Formula  Symmetry  System  lab value  Method  Remark  Result
Ga1 In1 S1 Se1  R3m, No. 160  isolated sheet, 4 layers  -  PBE+D3  doubtful  electron affinity χ 3.9 eV
Mo1 S7 Te1 W3  Cm, No. 8  -  -  r2SCAN+D3(BJ)  -  atomic volume 19 Å3/atom
corundum-type Ga₂O₃(101̄1) slab  -  6.3 Å film  -  PBE  -  surface formation energy 0.6 J m-2
hcp Cd(101̄1) slab  -  14.3 Å film  -  PBE  -  mean nearest-neighbour (NN) spacing 3.004 Å; minimum interatomic distance 3.004 Å
Mo3 W2(100) slab  C2/m, No. 12  6.5 Å film  -  r2SCAN  -  vacuum work function 4.1 eV
Ge1 S4 Sb2  -  neutral sulfur antisite on the antimony site (S(Sb)) (site 2 of 2) in a sheet, 28-atom cell  -  LDA  doubtful  total magnetic moment per cell 0.000 μ_B; largest on-site spin moment 0.000 μ_B
CrGe2SeS2  Immm  -  -  PET-OMat-S (machine-learned potential)  -  formation energy from the elements -0.2 eV/atom
Cd3 S1 Se2(100) slab  Imm2, No. 44  6.5 Å film  -  r2SCAN  -  calculated Eg (direct) 1.959 eV
InGa3Se4  P21/m  neutral In vacancy, 32-atom cell  -  PBE  doubtful  total magnetic moment per cell 0.373 μ_B; largest on-site spin moment 0.145 μ_B
tetragonal HfO₂  -  neutral hafnium monovacancy (V(Hf)), 24-atom cell  -  LDA  -  total magnetic moment per cell 4 μ_B; largest on-site spin moment 0.383 μ_B
S5 Se3 Sn4  P1, No. 1  -  -  PBE+D3(BJ)  -  unit-cell edge length a 3.733 Å; lattice parameter b 6.453 Å; unit cell dimension c 12.42 Å
C3 Si5 Sn2  Cm, No. 8  -  -  MACE-MPA-0 (machine-learned potential)  -  atomic volume 17 Å3/atom
Au3 Cu1 In2 Ni6  Pmm2, No. 25  -  -  LDA  doubtful: it includes the strain energy of another functional's geometry  formation energy from the elements 0.1 eV/atom
Mo1 S2 Se2 Ta1  P6̄m2, No. 187  selenium-site arsenic (As(Se)), 1 in 8  -  LDA  doubtful  DOS within ~0.4 eV of EF 0.515 states/eV per atom
Mg1 O6 Sn2 Zn1  R3, No. 146  -  -  LDA  -  calculated largest spacing between adjacent energy levels near the Fermi level 2.070 eV; calculated energy separation between the highest filled and lowest empty states 2.070 eV
As1 In3 N1 P1  Cm, No. 8  -  -  MACE-MPA-0+D3(BJ) (machine-learned potential)  -  formation energy from the elements -0.1 eV/atom
Ni2CuSn  Cmcm  -  -  MACE-MPA-0 (machine-learned potential)  -  min. optical phonon freq. at Γ (imag. as negative) 85.07 1/cm
NaLiAl2Si4O12  C2  -  -  PBE  doubtful: it includes the strain energy of another functional's geometry  formation energy from the elements -2.7 eV/atom
O2 Ti1  Pnma, No. 62  -  O2 Ti1 (phase not stated): density 4.17 g/cm³  PBEsol  -  unit-cell edge length a 5.914 Å; lattice parameter b 3.723 Å; unit cell dimension c 9.038 Å; density ρ 2.666 g cm⁻³; mean nearest-neighbour (NN) spacing 1.826 Å; minimum interatomic distance 1.771 Å
Al1 As1 Ga1 Sb1  Cm, No. 8  -  -  SevenNet-0+D3(BJ) (machine-learned potential)  -  compression modulus 57 GPa
La2BiO2  I4/mmm  (100) surface, 8.2 Å film  -  r2SCAN  doubtful: it includes the strain energy of another functional's geometry  surface formation energy 0.9 J m-2
scheelite-type KO₄I  -  neutral potassium monovacancy (V(K)), 24-atom cell, from the pure elements  -  PET-OMat-S+D3(BJ) (machine-learned potential)  -  defect formation enthalpy ΔHf 6.1 eV
C1 Cr1 Si1 V1  R3m, No. 160  -  -  rSCAN  -  DOS within ~0.4 eV of EF 0.507 states/eV per atom; spin polarization ratio near the Fermi energy 2.07 %; largest on-site spin moment 2.438 μ_B
Ge2 Nb1 Ti1(010) slab  Cmmm, No. 65  4.7 Å film  -  PBE  -  vacuum work function 3.9 eV